Calculated properties

Within RPBE, a single Ru adatom on Cu(111) with Cr in a quarter of its top layer (remark: not checked against measurements; the program warned about an electronic state; functionals disagree on its spin; the added element's arrangement is assumed) is found to have an adatom migration barrier for hopping in the most favourable direction of 0.628 eV and an adatom–surface atom exchange barrier, Eex of 1.096 eV.
Within RPBE, a single B atom adsorbed on Au(100) (remark: the same calculation in r2SCAN+rVV10 missed its lab check on barriers; the saddle lies beneath the surface) is found to have an adatom migration barrier for hopping in the most favourable direction of 0.644 eV.
Within PBEsol, the Mg monomer on monolayer MoSe2 (remark: the same calculation in r2SCAN+rVV10 missed its lab check on barriers) is found to have an adatom migration barrier for hopping in the most favourable direction of 0.091 eV.
an isolated W adatom on Ag(111) under 3% biaxial compressive strain was studied in RPBE (remark: not checked against measurements), where its adatom migration barrier for hopping in the most favourable direction equals 0.017 eV.
Within r2SCAN+rVV10, a single Co adatom on Ta(110) with Pt in a quarter of its top layer (remark: not checked against measurements; a lower route may have been missed; the added element's arrangement is assumed) is found to have an adatom migration barrier for hopping in the most favourable direction of 0.835 eV.